gaseous AsH(CF3)⁻, singlet, anion of: hydrido(trifluoromethyl)arsenic
functional: ωB97X-D3(BJ)
vibrational zero-point energy: 0.550 eV
smallest harmonic wavenumber: 186 1/cm
highest vibrational frequency in the harmonic approximation: 2168 1/cm

pristine Cu(111), RuO4 adsorbed on a full inhibitor layer of 1-hexyne (bound by BuCCH → C6H9* + ½ H2; 6.1 per nm²), slab cell with a surface area of 1.48 nm²
functional: transition-state theory on rev-vdW-DF2//r²SCAN+rVV10
remark: not checked against measurements; each molecule is taken to wait as the bound ion; it binds more strongly between the inhibitors; the adsorbed precursor is ionized, so this holds only at about one per cell; with estimated vibrations
Arrhenius activation energy of molecular desorption at 250 °C: 0.83 eV
log10 of the first-order rate constant for molecular desorption in s⁻¹ at 150 °C: 5.5
log10 of the first-order rate constant for molecular desorption in s⁻¹ at 250 °C: 7.4
log10 of the first-order rate constant for molecular desorption in s⁻¹ at 350 °C: 8.7

oxygen in-diffusion at the Al-terminated (001) surface of θ-CuAl2, most weakly bound O adatom at a coverage of 9.6 atoms/nm² (7 per cell), the rest remaining adsorbed, from its most stable surface site to its most stable subsurface site within 2.15 Å of the surface
functional: RPBE + harmonic transition-state theory on rescaled rev-vdW-DF2 geometries and vibrations
remark: not checked against measurements; the layer reconstructs the surface, and other reconstructions may be lower; a whole plane shifted sideways, so it may depend on the slab's size
lg(k/s⁻¹) at 200 °C: 7.2
lg(k/s⁻¹) at 300 °C: 8.2
lg(k/s⁻¹) at 400 °C: 9.0

the gas-phase dissociative ionization e⁻ + RhMeF → RhMe⁺ + F + 2 e⁻
functional: ωB97M-V//ωB97X-D3(BJ)
remark: not checked against measurements
thermochemical onset at 0 K: 11.56 eV

α-cristobalite SiO2(101) surface with a single-silanol density of 4.9 nm⁻², reaction B-O-H* + Hf(NMe2)4 → B-O-Hf(NMe2)3* + HNMe2 (next cycle's ligand exchange; following O-H* + BCl3 → O-BCl2* + HCl and then O-BCl2* + H2O → O-BCl(OH)* + HCl and then O-BCl(OH)* + H2O → O-B(OH)2* + HCl; the grafted B is bonded to one O of the surface), lateral cell area of 1.63 nm²
functional: transition-state theory on rev-vdW-DF2//r²SCAN+rVV10
remark: r2SCAN+rVV10 missed its lab check on barriers; a lower path may exist; the products lie above the transition state
log10 k_ads→TS (k in s⁻¹) at 100 °C: 7.0
log10 k_ads→TS (k in s⁻¹) at 200 °C: 8.2
log10 k_ads→TS (k in s⁻¹) at 300 °C: 8.9
log10 k_ads→TS (k in s⁻¹) at 400 °C: 9.5

rutile-phase TiO2 containing 1 Pb in place of Ti and 1 vacant O site per 16 formula units, stress-free Cm structure, most stable atomic arrangement found, ideal rutile cell setting (a ≤ b)
functional: r²SCAN+rVV10
remark: not checked against measurements; the rutile cell is partly reconstructed; the rutile cell can't hold a distortion that may lower it; undoped rutile TiO2 comes out much too soft; includes local shifts around the defects
avg. Ti polar shift ∥ a: 0.004 Å
site-averaged Ti polar displacement δb: 0.004 Å
average polar shift of Ti in the c direction: 0.033 Å

an isolated pair of neutral C and S atoms, lowest electronic state found, head-on collision, by centre-of-mass energy
functional: scalar-relativistic PBE0
remark: not checked against measurements; the basis may hold a barely bound electron too tightly
distance of closest approach r0 at E = 3000 eV: 0.1728 Å

reaction Ir(EtCp)(cod)* → Ir(cyclo[CCH2CH2CHCHCH2CH2CH])(EtCp)* + H* on Ir(111) precovered with 5.0 O per nm², 1.61 nm² cell, cod: 1,5-cyclooctadiene
functional: rev-vdW-DF2
remark: this method missed its lab check on clean surfaces' barriers; the barrier may be too high, as the path starts above the reactants' lowest state; any barrier to entering the layer is left out
TS energy vs. gas-phase reactant: -0.54 eV